compound & case & functional & remark & net Ir growth per cycle (200 °C) [atoms/nm²] \\
\hline
thermal ALD of Ir on Ir(111) using IrCl(CO)$_{3}$ and H$_{2}$O$_{2}$ & doses: 10 Pa for 2 s then 100 Pa for 10 s, with 5 s purges & a mean-field microkinetic model on rev-vdW-DF2 (worse than guessing on published processes) & this model missed its lab check; the model has no sink for the precursor's carbon, so any that stays limits growth; by-products leave only because the model's crowding weakens their binding; self-limited growth; growth may be false, as it's under a layer whose volatility is assumed & 3.0 \\